DFT results

S randomly substituted for Al in cubic NiAl (Pm-3m) (11.8 defects per 100 lattice sites, i.e. 24% of the Al sublattice) was studied in r2SCAN on PBEsol geometries (remark: the lattice partly rebuilt itself on relaxing; not fully relaxed), where its estimated relative weight of Ni states in the Fermi-level PDOS equals 87 %, its estimated relative weight of Al states in the Fermi-level PDOS equals 7 % and its estimated relative weight of S states in the Fermi-level PDOS equals 7 %.
Within r2SCAN on PBEsol geometries, Ge randomly substituted for Ta in cubic Ta (Im-3m) (defect-to-lattice-site ratio 12.0:100) is found to have an estimated relative weight of Ta states in the Fermi-level PDOS of 98 % and an estimated relative weight of Ge states in the Fermi-level PDOS of 2 %.